Calculated properties

Task: estimate the DFT (r2SCAN) result for a small electron polaron in Na2PdO2 [Immm].
Answer: trapping energy 0.49 eV, level below conduction band 1.38 eV, distortion energy 0.89 eV and hopping barrier 0.24 eV

Task: estimate the r2SCAN with HSE06 band edges result for sodium substituting for calcium (NaCa) in gamma-tricalcium orthophosphate (Wyckoff 6c, x = 0, y = 0, z = 0.2) (remark: further charges may be stable).
Answer: unpaired electrons (charge 0) 1 and unpaired electrons (charge -1) 0.00

Q: What does DFT (r2SCAN) give for the palladium-hydrogen pair (Pd_Si–H_i) in diamond cubic elemental silicon [Fd-3m]?
A: The transition level above valence band (+1/0) is 0.27 eV and the transition level above valence band (0/-1) is 0.61 eV.

Q: What does r2SCAN with HSE06 band edges give for In vacancy in In2S3 [R-3c]?
A: The unpaired electrons (charge +3) is 0.00, the unpaired electrons (charge +2) is 1, the unpaired electrons (charge +1) is 0.00, the unpaired electrons (charge -1) is 0.00 and the unpaired electrons (charge -3) is 0.00.

Q: What does RPA+ on r2SCAN's orbitals give for calcium interstitial migration in InGaZnO4 (indium gallium zinc oxide) (ordered crystalline, +2 charge state) (remark: this method missed its lab check)?
A: The migration barrier (along [0 1 0]) is 1.45 eV.

Q: What does DFT (r2SCAN) give for the (021) surface of BaRh2Si9 [C2/c] (ending in Ba (out of BaRh) over Si, Rh (out of BaRh) and Si, from the bulk band edges)?
A: The electron affinity is 2.89 eV.

Q: What does DFT (r2SCAN) give for the (20-1) surface of SrRuO3 [Cm] (ending in Sr over O)?
A: The work function is 2.50 eV.
Experiment gives SrRuO3 (perovskite, Pnma) a work function of 5.2 eV.

Q: What does r2SCAN with HSE06 band edges give for Ruddlesden–Popper NaNdTiO4 [P4/nmm] (remark: The perfect crystal gains by a distortion that a defect or a carrier set off in another calculation, so it is probably unstable at 0 K, and these numbers are for the undistorted form)?
A: The p type limit above valence band is 1.61 eV.

Task: estimate the DFT (r2SCAN) result for chlorine interstitial migration in MoS2 (moly disulfide) [P6_3/mmc] (bulk 2H, -1 charge state) (remark: r2SCAN's barrier changed by -0.26 eV from the smaller supercell to the larger, so it may not be converged in the cell's size).
Answer: migration barrier (within the (0 0 1) plane) 1.15 eV

Q: What does PBE0 give for the carbon-tungsten pair (CO–WIn) in bixbyite diindium trioxide [Ia-3] (remark: C_O–W_In(+7) has rearranged away from the named sites; the host may rearrange around C_O–W_In(+7); C_O–W_In(+7) may not be converged; C_O–W_In(+6) has rearranged away from the named sites; the host may rearrange around C_O–W_In(+6); C_O–W_In(+6) may not be converged; a level of C_O–W_In may be missing)?
A: The transition level above valence band (+7/+6) is 1.47 eV.

Q: What does DFT (r2SCAN) give for a dilute Se impurity in SrNiSn3 [I4mm] (remark: it replaces Sn; with a chemical potential of -0.03 eV for the replaced atom)?
A: The heat of solution from its element is -1.15 eV.

Task: estimate the r2SCAN+U result for a (100) slab of harmunite (monocalcium ferrite) (outermost layer Ca, subsurface O).
Answer: moment within spheres of topmost atoms (Fe) 3.86 μB